First-principles data

PBE+D3 predicts that CsRb3H4 (Pm-3m) has a ΔE_f of -0.17 eV per atom.

PBEsol predicts that the (100) face of polar orthorhombic hafnia (Pca2_1, orthorhombic) (5.2 Å film) has a mean nearest-neighbour (NN) spacing of 1.987 angstrom, a separation of the film's two opposite outermost atomic planes of 4.477 angstrom and a shortest interatomic distance d_min of 1.981 angstrom.